First-principles data

Formula	Space group	Theory	Remark	ΔE$_f$ [eV/atom]
RuRh	P-3m1	PBE	doubtful: it includes the strain energy of another functional's geometry	0.00
TaNbC	P3m1	PET-OMat-S (machine-learned potential)	-	-0.57